Hg2InNbF6 (space group P3) | r2SCAN+rVV10 | magnetic moment 0.00 μ_B/atom
SrHF (space group P-62m) | DFT-r2SCAN | magnetic moment 0.00 μ_B/atom
Na3Th(PO4)(P2O7) (space group P-1) | DFT-r2SCAN | magnetic moment 0.00 μ_B/atom
Rb2Po2O5 (space group Imm2) | DFT-r2SCAN | magnetic moment 0.00 μ_B/atom
Ta2O3I4 (space group C2/m) | r2SCAN+rVV10 | magnetic moment 0.00 μ_B/atom
Zn4N2Te (space group I-4) | DFT-r2SCAN | magnetic moment 0.00 μ_B/atom
OsBe (space group Pm-3m) | DFT-r2SCAN | magnetic moment 0.00 μ_B/atom
SrCu2O4 (space group Ibam) | DFT-PBEsol | magnetic moment 0.00 μ_B/atom
YSiCl (space group P-3m1) | r2SCAN+rVV10 | magnetic moment 0.00 μ_B/atom
Li4Ba3SrF12 (space group Im-3m) | DFT-PBEsol | magnetic moment 0.00 μ_B/atom
Sn2ClF3 (space group Cmcm) | r2SCAN+rVV10 | magnetic moment 0.00 μ_B/atom
AgAuTe (space group Cmcm) | DFT-HSE06 | magnetic moment 0.00 μ_B/atom
RuOsAl2 (space group Fm-3m) | DFT-r2SCAN | magnetic moment 0.00 μ_B/atom
SrCu2S2 (space group I4/mmm) | DFT-r2SCAN | magnetic moment 0.00 μ_B/atom
TmOBr (space group P4/nmm) | vdW-DF-cx (remark: 4f moments left out) | magnetic moment 0.00 μ_B/atom
LiNi2FeO6 (space group R-3) | r2SCAN+U (remark: the magnetic order is undecided) | magnetic moment 0.00 μ_B/atom
CdIn2Se4 (space group I-42m) | r2SCAN+rVV10 | magnetic moment 0.00 μ_B/atom
MoTeSe (space group P63mc) | HSE06+D3 | magnetic moment 0.00 μ_B/atom
Cu2CoRhO4 (space group P2/m) | DFT-r2SCAN | magnetic moment 0.00 μ_B/atom
Tl4BaV2O8 (space group P4_2/mnm) | DFT-r2SCAN | magnetic moment 0.00 μ_B/atom
Pb5Bi2O4F8 (space group P-1) | r2SCAN+rVV10 | magnetic moment 0.00 μ_B/atom
LiVPO4 (space group P4_122) | r2SCAN+U | magnetic moment 0.00 μ_B/atom
Zr4PdZn (space group Cmmm) | DFT-PBE | magnetic moment 0.00 μ_B/atom
Ca3MoO6 (space group P21/c) | DFT-HSE06 | magnetic moment 0.00 μ_B/atom